| Crystal | System | Method | Remark | Result |
|---|---|---|---|---|
| α-cristobalite SiO2(101) surface with 4.9 single silanol groups per nm² | band of the O-H stretch of weakly hydrogen-bonded OH bonded to Si (the higher in wavenumber of 2 such; 2 modes per cell) at the reacting site before the step O-SiMe3* + AlCl3 → O-AlCl2* + SiMe3Cl (earlier: SiMe3(NMe2) binds at O-H and loses NMe2 as HNMe2), cell area 1.6 nm² | r2SCAN+rVV10 | not checked against measurements | infrared band strength per cell for out-of-plane polarisation 1.7 km/mol |
| a-InGaZnO4 terminated by OH at an areal density of 6.9 nm⁻² | band of the O-H stretch of weakly hydrogen-bonded OH bonded to two Zn (the higher in wavenumber of 2 such; one mode per cell) at the reacting site before the step O-MoO2Cl* + H2O → O-MoO2(OH)* + HCl (earlier: MoO2Cl2 binds at O-H and loses Cl as HCl), cell area 1.2 nm² | PBEsol | not checked against measurements; one small patch, and a learned potential made the glass | infrared band strength per cell for out-of-plane polarisation 33 km/mol |
| H-terminated Si(110) (apart from the reaction site) | band of the symmetric Ga-C stretch of CH3 bonded to Ga (one mode per cell) at the reacting site after the step Ga(CH3)3(g) → Ga(CH3)2* + CH3* (at two bonded surface atoms (bare Si and bare Si)), cell area 1.3 nm² | rev-vdW-DF2 | not checked against measurements; the product may have lower forms | infrared band strength per cell for out-of-plane polarisation 12 km/mol |
| β-Si3N4(0001) with 6.0 NH2 and 6.0 NH per nm² | band of the rock of CH3 bonded to N (mixed with the antisymmetric N-C stretch of CH3 bonded to N; the 4th highest in wavenumber of 4 such; one mode per cell) at the reacting site after the step N-H* + SiMe2(NMe2)2 → N-SiMe2(NMe2)* + HNMe2, 1.5 nm² cell | PBEsol | not checked against measurements; the product may have lower forms; rough, from few k-points | in-plane IR intensity per cell (x + y) 0.9 km/mol |